Computed values

We ran rev-vdW-DF2 on Me-amd loss from adsorbed Al(Me-amd)(CH3) on Al-terminated NiAl(100), giving adsorbed Al(CH3) and adsorbed Me-amd (Me-amd: N,N'-dimethylacetamidinate) and found that its Al-N bond length in the transition state (breaking bond) is 2.50 Å, its absolute value of the transition-state imaginary frequency, frozen slab is 77 1/cm and its zero-point energy correction to the forward activation energy is 0.01 eV.
We ran rev-vdW-DF2 on the reaction AlH2(iPr-amd)* → AlH2* + iPr-amd* on Al/Cu-terminated η2-CuAl(001) (axes b < c < a) (iPr-amd: N,N'-diisopropylacetamidinate) (remark: the barrier may be too low, as DFT didn't follow the whole path) and found that its Al-N bond length in the transition state (breaking bond) is 3.07 Å, its absolute value of the transition-state imaginary frequency, frozen slab is 6 1/cm, its net Bader charge of the adsorbate at the transition state is -0.84 e and its zero-point energy correction to the forward activation energy is -0.04 eV.
We ran rev-vdW-DF2 on the reaction Al(N(CH3)2)(EtCp)* → Al(EtCp)* + N(CH3)2* on Al-terminated Ni2Al3(10-11) and found that its Al-N bond length in the transition state (breaking bond) is 2.90 Å, its absolute value of the transition-state imaginary frequency, frozen slab is 157 1/cm, its net Bader charge of the adsorbate at the transition state is -2.09 e and its zero-point energy correction to the forward activation energy is -0.04 eV.
We ran rev-vdW-DF2 on the reaction AlH3(N(CH3)3)* → AlH3* + N(CH3)3* on Al-terminated θ-CuAl2(001) precovered with 1.1 hfac per nm² (1.83 nm² cell, hfac: hexafluoroacetylacetonate) (remark: the saddle has no imaginary mode on a rigid slab) and found that its Al-N bond length in the transition state (breaking bond) is 3.44 Å, its net Bader charge of the adsorbate at the transition state is -0.73 e and its zero-point energy correction to the forward activation energy is -0.11 eV.
When the reaction AlH3(N(CH3)3)* → AlH3* + N(CH3)3* on Al-terminated RuAl(100) precovered with 14.9 Al per nm² (1.07 nm² cell) is calculated with rev-vdW-DF2 (remark: the layer is metastable), the Al-N bond length in the transition state (breaking bond) is 3.77 Å, the absolute value of the transition-state imaginary frequency, frozen slab is 33 1/cm, the net Bader charge of the adsorbate at the transition state is -0.31 e and the zero-point energy correction to the forward activation energy is -0.07 eV.